Within PBE0-D3(BJ)//ωB97X-D3(BJ), the gas-phase dissociative electron attachment e⁻ + GeOI → GeO⁻ + I (remark: not checked against measurements) is found to have a thermodynamic threshold (T = 0 K) of 0.23 eV. Within r²SCAN-D4//ωB97X-D3(BJ), the gas-phase ion-pair formation e⁻ + CClBrI → CClBr⁺ + I⁻ + e⁻ (remark: not checked against measurements) is found to have a thermodynamic threshold (T = 0 K) of 7.56 eV. the gas-phase ion-pair formation e⁻ + TeS → Te⁺ + S⁻ + e⁻ was studied in ωB97M-V//ωB97X-D3(BJ) (remark: not checked against measurements), where its thermodynamic threshold (T = 0 K) equals 10.03 eV. Within PBE0-D3(BJ)//ωB97X-D3(BJ), the gas-phase ion-pair formation e⁻ + PH2(SiH3) → PH(SiH3)⁺ (rearranged) + H⁻ + e⁻ (remark: not checked against measurements) is found to have a thermodynamic threshold (T = 0 K) of 10.49 eV.